Calculated properties

With r²SCAN, we obtain for ZnBeAlSi2BN6 (P1) a theoretical band gap of 4.94 eV.
With r²SCAN, we obtain for NbCrMnAl5 (I4mm, no. 107) a volume of 14.7 Å³/atom.
With r2SCAN+U, we obtain for CuFeSc2O5 (Pna2_1, no. 33) a volume of 11.5 Å³/atom.
With r²SCAN, we obtain for LuCoC (P4_2/mmc, no. 131) (metal: Li) a reduction limit against Li of 0.00 V and a capacity for Li of the first step of reduction of 0 mAh/g.
With r²SCAN, we obtain for As16O41 (C2, no. 5) a density of 4.39 g/cm³, an energy above competing phases of 40 meV/atom and a cohesive energy of 3.95 eV/atom.
Calculations on InSn2Sb (R3m, no. 160) with r2SCAN+rVV10 yield a density of 5.63 g/cm³, an energy above competing phases of 25 meV/atom, a cohesive energy of 3.14 eV/atom and a states at Fermi level of 0.00 per eV per atom.
With r2SCAN+rVV10, we obtain for Nb5S8 (P312, no. 149) an energy of formation of -1.33 eV/atom.
Calculations on FeGa2Al (Cmmm, no. 65) with r²SCAN yield a volume of 15.4 Å³/atom.